Simulation summary

Crystal; Space group; System; Functional; Calculated direct band gap [eV]; lab value
Cd3MgO4; Pmmm, orthorhombic; -; SCAN0; 2.353; -
Al2GaBN4; I-4, tetragonal; P = 8 GPa; LDA; 3.036; -
CuPt-ordered Ga2PAs; -; -; LDA; 0.833; GaP0.5As0.5 (alloy, F-43m): smallest direct gap 2.04 eV (polycrystal, 1e+17 carriers per cm³, 300 K, electroreflectance)
ZnMg3Ge2O8; R-3m, rhombohedral; lattice fixed to that of Mg3ZnSi2O8; DD-r2SCANH+SOC; 6.598; -